TlIn3H4O4 (P1) by r²SCAN+D3(BJ) => ρ_calc 5.600 g/cm3, mean nearest-neighbor separation 1.653 Å, lattice parameter along the a axis 3.449 Å, b-axis length 5.945 Å, cell parameter along the c axis 9.410 Å, first-shell ⟨d⟩ at the O site 2.172 Å
IrGe (P4/nmm) by r2SCAN => ρ_calc 14.52 g/cm3, mean nearest-neighbor separation 2.518 Å, lattice parameter along the a axis 3.394 Å, cell parameter along the c axis 5.258 Å, mean distance d_avg of the 10 nearest atoms from the Ir site 2.774 Å
Cd2Al2Se5 (P-3m1) by HSE06+D3 => ρ_calc 5.056 g/cm3, mean nearest-neighbor separation 2.490 Å, lattice parameter along the a axis 3.945 Å, cell parameter along the c axis 16.42 Å, mean distance d_avg of the 6 nearest atoms from the Cd site 2.777 Å
TiTa2Ge2Si4 (C222) by r2SCAN => ρ_calc 8.320 g/cm3, mean nearest-neighbor separation 2.581 Å, lattice parameter along the a axis 4.799 Å, b-axis length 8.363 Å, cell parameter along the c axis 6.636 Å, mean distance d_avg of the 10 nearest atoms from the Ti site 2.711 Å
HfTi3Mo2Pt2 (I4mm) by r2SCAN => ρ_calc 11.56 g/cm3, mean nearest-neighbor separation 2.734 Å, lattice parameter along the a axis 4.549 Å, cell parameter along the c axis 12.55 Å, mean Hf–neighbor distance (14 nearest neighbors) 2.961 Å, mean Ti–neighbor distance (14 nearest neighbors) 2.943 Å
CaF2 (P-62m) by r2SCAN => ρ_calc 3.566 g/cm3, mean nearest-neighbor separation 2.339 Å, lattice parameter along the a axis 6.007 Å, cell parameter along the c axis 3.490 Å, mean distance d_avg of the 9 nearest atoms from the Ca site 2.415 Å [experimental value: CaF2 (cubic, Fm-3m): density 3.18 g/cm³ (293 K)]
Al4GeHfO10 (Amm2) by r2SCAN => ρ_calc 5.158 g/cm3, mean nearest-neighbor separation 1.850 Å, lattice parameter along the a axis 9.865 Å, b-axis length 3.590 Å, cell parameter along the c axis 9.437 Å, mean distance d_avg of the 6 nearest atoms from the Hf site 2.071 Å
HfSH2 (R3m) by HSE06 => ρ_calc 8.081 g/cm3, mean nearest-neighbor separation 2.121 Å, lattice parameter along the a axis 3.417 Å, cell parameter along the c axis 12.96 Å, mean distance d_avg of the 14 nearest atoms from the S site 2.755 Å